gas-phase reaction GeClF3 + HF → GeF4 + HCl by transition-state theory with Eckart tunneling on r²SCAN-D4//ωB97X-D3(BJ) (remark: the same calculation in ωB97M-V missed its lab check on rates) -> log₁₀ of the second-order rate constant (cm³ molecule⁻¹ s⁻¹) in the infinite-pressure limit at 100 °C -23.2, log₁₀ of the second-order rate constant (cm³ molecule⁻¹ s⁻¹) in the infinite-pressure limit at 200 °C -21.1, log₁₀ of the second-order rate constant (cm³ molecule⁻¹ s⁻¹) in the infinite-pressure limit at 300 °C -19.7, log₁₀ of the second-order rate constant (cm³ molecule⁻¹ s⁻¹) in the infinite-pressure limit at 400 °C -18.7
gas-phase reaction AlCl2F + HF → AlClF2 + HCl by transition-state theory with Eckart tunneling on PW6B95-D3(BJ)//ωB97X-D3(BJ) (remark: the same calculation in ωB97M-V missed its lab check on rates; in ωB97M-V at 300 °C it's limited by collisions, so only an upper bound; overstated, as the saddle lies below the reactants) -> log₁₀ of the second-order rate constant (cm³ molecule⁻¹ s⁻¹) in the infinite-pressure limit at 100 °C -9.3, log₁₀ of the second-order rate constant (cm³ molecule⁻¹ s⁻¹) in the infinite-pressure limit at 200 °C -9.3, log₁₀ of the second-order rate constant (cm³ molecule⁻¹ s⁻¹) in the infinite-pressure limit at 300 °C -9.5, log₁₀ of the second-order rate constant (cm³ molecule⁻¹ s⁻¹) in the infinite-pressure limit at 400 °C -9.8
vapor-phase ligand metathesis of TiF4 with In(CH3)3 giving Ti(CH3)F3 and In(CH3)2F by transition-state theory with Eckart tunneling on PBE0-D3(BJ)//ωB97X-D3(BJ) (remark: not checked against measurements; a lower saddle may exist; overstated, as the saddle lies below the reactants) -> log₁₀ of the second-order rate constant (cm³ molecule⁻¹ s⁻¹) in the infinite-pressure limit at 100 °C -18.6, log₁₀ of the second-order rate constant (cm³ molecule⁻¹ s⁻¹) in the infinite-pressure limit at 200 °C -16.6, log₁₀ of the second-order rate constant (cm³ molecule⁻¹ s⁻¹) in the infinite-pressure limit at 300 °C -16.0, log₁₀ of the second-order rate constant (cm³ molecule⁻¹ s⁻¹) in the infinite-pressure limit at 400 °C -15.8
gas-phase reaction WF6 + HBr → WBrF5 + HF by transition-state theory with Eckart tunneling on r²SCAN-D4//ωB97X-D3(BJ) (remark: the same calculation in ωB97M-V missed its lab check on rates; part of the path wasn't followed, so the barrier may be higher) -> log₁₀ of the second-order rate constant (cm³ molecule⁻¹ s⁻¹) in the infinite-pressure limit at 100 °C -26.3, log₁₀ of the second-order rate constant (cm³ molecule⁻¹ s⁻¹) in the infinite-pressure limit at 200 °C -23.4, log₁₀ of the second-order rate constant (cm³ molecule⁻¹ s⁻¹) in the infinite-pressure limit at 300 °C -21.5, log₁₀ of the second-order rate constant (cm³ molecule⁻¹ s⁻¹) in the infinite-pressure limit at 400 °C -20.1
gas-phase reaction between SiCl(CH3)3 and SiF2 yielding the insertion product CH3Si(CH3)2SiClF2 by transition-state theory with Eckart tunneling on r²SCAN-D4//ωB97X-D3(BJ) (remark: the same calculation in ωB97M-V missed its lab check on rates; may be far slower at low pressure) -> log₁₀ of the second-order rate constant (cm³ molecule⁻¹ s⁻¹) in the infinite-pressure limit at 100 °C -21.5, log₁₀ of the second-order rate constant (cm³ molecule⁻¹ s⁻¹) in the infinite-pressure limit at 200 °C -20.1, log₁₀ of the second-order rate constant (cm³ molecule⁻¹ s⁻¹) in the infinite-pressure limit at 300 °C -19.1, log₁₀ of the second-order rate constant (cm³ molecule⁻¹ s⁻¹) in the infinite-pressure limit at 400 °C -18.5
gas-phase abstraction Nb(N(CH3)2)5 + H → Nb(CH3NCH2)(N(CH3)2)4 + H2 by transition-state theory with Eckart tunneling on PBE0-D3(BJ)//ωB97X-D3(BJ) (remark: not checked against measurements) -> log₁₀ of the second-order rate constant (cm³ molecule⁻¹ s⁻¹) in the infinite-pressure limit at 100 °C -10.3, log₁₀ of the second-order rate constant (cm³ molecule⁻¹ s⁻¹) in the infinite-pressure limit at 200 °C -10.3, log₁₀ of the second-order rate constant (cm³ molecule⁻¹ s⁻¹) in the infinite-pressure limit at 300 °C -10.3, log₁₀ of the second-order rate constant (cm³ molecule⁻¹ s⁻¹) in the infinite-pressure limit at 400 °C -10.2
gas-phase reaction SiH2I2 + CH3SH → SiH2ISCH3 + HI by transition-state theory with Eckart tunneling on PBE0-D3(BJ)//ωB97X-D3(BJ) (remark: the same calculation in ωB97M-V missed its lab check on rates; part of the path wasn't followed, so the barrier may be higher) -> log₁₀ of the second-order rate constant (cm³ molecule⁻¹ s⁻¹) in the infinite-pressure limit at 100 °C -21.8, log₁₀ of the second-order rate constant (cm³ molecule⁻¹ s⁻¹) in the infinite-pressure limit at 200 °C -20.3, log₁₀ of the second-order rate constant (cm³ molecule⁻¹ s⁻¹) in the infinite-pressure limit at 300 °C -19.2, log₁₀ of the second-order rate constant (cm³ molecule⁻¹ s⁻¹) in the infinite-pressure limit at 400 °C -18.4
gas-phase reaction RuOF4 + H2O2 → RuO(OOH)F3 + HF by transition-state theory with Eckart tunneling on ωB97M-V//ωB97X-D3(BJ) (remark: this method missed its lab check on rates) -> log₁₀ of the second-order rate constant (cm³ molecule⁻¹ s⁻¹) in the infinite-pressure limit at 100 °C -15.2, log₁₀ of the second-order rate constant (cm³ molecule⁻¹ s⁻¹) in the infinite-pressure limit at 200 °C -15.0, log₁₀ of the second-order rate constant (cm³ molecule⁻¹ s⁻¹) in the infinite-pressure limit at 300 °C -14.8, log₁₀ of the second-order rate constant (cm³ molecule⁻¹ s⁻¹) in the infinite-pressure limit at 400 °C -14.6
vapor-phase ligand metathesis of Ta(CH3O)5 with SiH2Cl2 giving Ta(CH3O)4Cl and SiH2ClOCH3 by transition-state theory with Eckart tunneling on PBE0-D3(BJ)//ωB97X-D3(BJ) (remark: not checked against measurements; overstated, as the saddle lies below the reactants) -> log₁₀ of the second-order rate constant (cm³ molecule⁻¹ s⁻¹) in the infinite-pressure limit at 100 °C -12.4, log₁₀ of the second-order rate constant (cm³ molecule⁻¹ s⁻¹) in the infinite-pressure limit at 200 °C -13.3, log₁₀ of the second-order rate constant (cm³ molecule⁻¹ s⁻¹) in the infinite-pressure limit at 300 °C -13.8, log₁₀ of the second-order rate constant (cm³ molecule⁻¹ s⁻¹) in the infinite-pressure limit at 400 °C -14.2
the gas-phase protolysis TiCl2F2 + HF → TiClF3 + HCl by transition-state theory with Eckart tunneling on CCSD(T)//ωB97X-D3(BJ) (remark: the same calculation in ωB97M-V missed its lab check on rates; its basis overbinds saddles with such heavy atoms, so the barrier is probably too low) -> log₁₀ of the second-order rate constant (cm³ molecule⁻¹ s⁻¹) in the infinite-pressure limit at 100 °C -17.6, log₁₀ of the second-order rate constant (cm³ molecule⁻¹ s⁻¹) in the infinite-pressure limit at 200 °C -16.6, log₁₀ of the second-order rate constant (cm³ molecule⁻¹ s⁻¹) in the infinite-pressure limit at 300 °C -16.0, log₁₀ of the second-order rate constant (cm³ molecule⁻¹ s⁻¹) in the infinite-pressure limit at 400 °C -15.5
gas-phase reaction Hf(CH3O)(MeCp)2(CH3) + SiH(NH2)3 → HfH(MeCp)2(CH3) + Si(NH2)3(OCH3), second reactant: a molecular model of a hydride on nitride; surface modeled: silicon nitride by transition-state theory with Eckart tunneling on PW6B95-D3(BJ)//ωB97X-D3(BJ) (remark: not checked against measurements; part of the path wasn't followed, so the barrier may be higher) -> log₁₀ of the second-order rate constant (cm³ molecule⁻¹ s⁻¹) in the infinite-pressure limit at 100 °C -18.5, log₁₀ of the second-order rate constant (cm³ molecule⁻¹ s⁻¹) in the infinite-pressure limit at 200 °C -18.1, log₁₀ of the second-order rate constant (cm³ molecule⁻¹ s⁻¹) in the infinite-pressure limit at 300 °C -17.9, log₁₀ of the second-order rate constant (cm³ molecule⁻¹ s⁻¹) in the infinite-pressure limit at 400 °C -17.7
the gas-phase abstraction W(CH3)6 + H → W(CH2)(CH3)5 + H2 by transition-state theory with Eckart tunneling on ωB97M-V//ωB97X-D3(BJ) (remark: not checked against measurements) -> log₁₀ of the second-order rate constant (cm³ molecule⁻¹ s⁻¹) in the infinite-pressure limit at 100 °C -13.6, log₁₀ of the second-order rate constant (cm³ molecule⁻¹ s⁻¹) in the infinite-pressure limit at 200 °C -13.0, log₁₀ of the second-order rate constant (cm³ molecule⁻¹ s⁻¹) in the infinite-pressure limit at 300 °C -12.5, log₁₀ of the second-order rate constant (cm³ molecule⁻¹ s⁻¹) in the infinite-pressure limit at 400 °C -12.2
gas-phase reaction TiF2I2 + HF → TiF3I + HI by transition-state theory with Eckart tunneling on r²SCAN-D4//ωB97X-D3(BJ) (remark: the same calculation in ωB97M-V missed its lab check on rates) -> log₁₀ of the second-order rate constant (cm³ molecule⁻¹ s⁻¹) in the infinite-pressure limit at 100 °C -14.7, log₁₀ of the second-order rate constant (cm³ molecule⁻¹ s⁻¹) in the infinite-pressure limit at 200 °C -14.4, log₁₀ of the second-order rate constant (cm³ molecule⁻¹ s⁻¹) in the infinite-pressure limit at 300 °C -14.1, log₁₀ of the second-order rate constant (cm³ molecule⁻¹ s⁻¹) in the infinite-pressure limit at 400 °C -13.8
gas-phase silylation reaction MoOF4 + SiH2Cl2 → MoO(SiHCl2)F3 + HF by transition-state theory with Eckart tunneling on PBE0-D3(BJ)//ωB97X-D3(BJ) (ωB97X-V for some structures) (remark: not checked against measurements) -> log₁₀ of the second-order rate constant (cm³ molecule⁻¹ s⁻¹) in the infinite-pressure limit at 100 °C -39.1, log₁₀ of the second-order rate constant (cm³ molecule⁻¹ s⁻¹) in the infinite-pressure limit at 200 °C -33.9, log₁₀ of the second-order rate constant (cm³ molecule⁻¹ s⁻¹) in the infinite-pressure limit at 300 °C -30.4, log₁₀ of the second-order rate constant (cm³ molecule⁻¹ s⁻¹) in the infinite-pressure limit at 400 °C -27.9
gas-phase reaction SiBr3OCH3 + CH3OH → SiBr2(OCH3)2 + HBr by transition-state theory with Eckart tunneling on CCSD(T)//ωB97X-D3(BJ) (remark: the same calculation in ωB97M-V missed its lab check on rates; its basis overbinds saddles with such heavy atoms, so the barrier is probably too low) -> log₁₀ of the second-order rate constant (cm³ molecule⁻¹ s⁻¹) in the infinite-pressure limit at 100 °C -23.1, log₁₀ of the second-order rate constant (cm³ molecule⁻¹ s⁻¹) in the infinite-pressure limit at 200 °C -21.4, log₁₀ of the second-order rate constant (cm³ molecule⁻¹ s⁻¹) in the infinite-pressure limit at 300 °C -20.3, log₁₀ of the second-order rate constant (cm³ molecule⁻¹ s⁻¹) in the infinite-pressure limit at 400 °C -19.5
gas-phase reaction between MoO2Br2 and SiHCl yielding the insertion product MoO2(SiHBrCl)Br by transition-state theory with Eckart tunneling on ωB97M-V//ωB97X-D3(BJ) (remark: this method missed its lab check on rates; in ωB97M-V at 300 °C it's limited by collisions, so only an upper bound; overstated, as the saddle lies below the reactants; may be far slower at low pressure) -> log₁₀ of the second-order rate constant (cm³ molecule⁻¹ s⁻¹) in the infinite-pressure limit at 100 °C -9.5, log₁₀ of the second-order rate constant (cm³ molecule⁻¹ s⁻¹) in the infinite-pressure limit at 200 °C -9.5, log₁₀ of the second-order rate constant (cm³ molecule⁻¹ s⁻¹) in the infinite-pressure limit at 300 °C -9.4, log₁₀ of the second-order rate constant (cm³ molecule⁻¹ s⁻¹) in the infinite-pressure limit at 400 °C -9.4